First-principles data

* Zn₃Sr₂Ge (R-3m, #166): vdW-DF-cx calculated E_gap 0.00 eV
* MgGa2SiP4 (I-42m): DD-r2SCANH calculated E_gap 2.34 eV